DFT results

Task: estimate the SevenNet-l3i5 (machine-learned potential) result for Cu2Ir2OS5 (P1, no. 1).
Answer: elastic Debye temperature 224.0 K

Q: What does rVV10 give for ordered MgSe0.8Te0.2 (I-4m2, no. 119)?
A: The elastic Debye temperature is 234.1 K.

Task: estimate the DFT (r2SCAN) result for CdHg6S5SeTe (Cm, no. 8).
Answer: elastic Debye temperature 155.6 K

Q: What does MACE-MPA-0 (machine-learned potential) give for MnNi3Se6 (R-3)?
A: The elastic Debye temperature is 266.6 K.

Q: What does MACE-MPA-0 (machine-learned potential) give for Sr2WO5 (C2)?
A: The elastic Debye temperature is 244.6 K.

Q: What does DFT-PBEsol give for LuO6ScY2 (P-6m2, no. 187)?
A: The elastic Debye temperature is 470.9 K.

Q: What does DFT-PBEsol give for Al3BiO6 (C2, no. 5)?
A: The elastic Debye temperature is 373.3 K.

Task: estimate the DFT (r2SCAN) result for Ir2TiVY (F222, no. 22).
Answer: elastic Debye temperature 284.8 K

Q: What does PET-OMAD-S (machine-learned potential) give for BeCd3SeTe3 (Cm)?
A: The elastic Debye temperature is 172.9 K.

Q: What does SevenNet-0 (machine-learned potential) give for Co2Ni5Pd2 (C2/m, no. 12)?
A: The elastic Debye temperature is 373.2 K.

Task: estimate the DFT (r2SCAN) result for Bi3Hf (Cmcm, no. 63).
Answer: elastic Debye temperature 161.3 K

Q: What does PET-OMat-S (machine-learned potential) give for TaTi4Tl3 (Cmmm)?
A: The elastic Debye temperature is 239.4 K.